Computed values

Calculations on YSc2N3 (P-3m1, #164) (at 12 GPa) with RPBE yield a theoretical band gap of 0.00 eV.
With BLYP, we obtain for SrAgSF (P4/nmm, #129) a mean electron mass of 0.34 electron masses.
Calculations on GaAs (Pa-3) (on the lattice of InAs) with PET-OMat-S+D3(BJ) (machine-learned potential) yield a longitudinal speed of sound in a polycrystal of 3.529 km/s, a transverse speed of sound in a polycrystal of 2.474 km/s and an elastic Debye temperature of 270.6 K. Experiment gives unstrained GaAs (F-43m) a longitudinal speed of sound of 5.24 km/s, a transverse speed of sound of 3.35 km/s (single crystal, 300 K, piezoelectrically active shear mode) and a Debye temperature of 350 K.
Calculations on Li2TaNbS6 (R3) (+1% biaxial strain in the (0001) plane) with RPBE yield a theoretical smallest direct gap of 1.027 eV.